DFT results

With r2SCAN meta-GGA, we obtain for a bromine dopant on a tellurium site (Br_Te) in stannite Cu2ZnSiTe4 (1 out of 16) a cell spin magnetic moment of 1 Bohr magnetons and a maximum site-projected spin moment of 0.304 Bohr magnetons.
With r2SCAN meta-GGA, we obtain for the (110) GdCu2In surface in Fm-3m, No. 225 (film 9.3 angstroms in thickness) (remark: doubtful: it includes the strain energy of another functional's geometry) a γ_surf of 1.23 J/m^2.
Calculations on Ta4MoSe10 in Cm, No. 8 with r2SCAN meta-GGA yield a density of states N(E) averaged over approximately E_F ± 0.4 eV of 0.520 states/eV per atom.
Calculations on a ruthenium dopant on a rhodium site (Ru_Rh) (next to 8 Ti) in Ti3MoRh2 in P-3m1, No. 164 (1 out of 12) with r2SCAN+SOC yield a density of states N(E) averaged over approximately E_F ± 0.4 eV of 0.416 states/eV per atom.
With GGA-PBEsol, we obtain for Zr3US4Se4 in Pm, No. 6 a U–neighbour distance averaged over the 9 closest atoms of 2.857 Å and a Zr–neighbour distance averaged over the 9 closest atoms of 2.793 Å.
Calculations on a thin (10-10)-oriented layer of Li3LaAs2 (roughly 11 Å in thickness, outermost Li sites occupied by Cu) with HSEsol yield a computed VBM–CBM gap of 0.67 eV.
With PET-OMAD-S (machine-learned potential), we obtain for Li2In4Bi2SeS3 in C2, No. 5 a cell volume per atom of 27.4 Å^3/atom.
Calculations on Y4Ga3Au in Cm, No. 8 with r2SCAN meta-GGA (remark: doubtful: the cell and its end members may not have kept one structure) yield an excess enthalpy over a mechanical mixture of Cmcm YGa and Cmcm YAu of 37.45 meV atom⁻¹.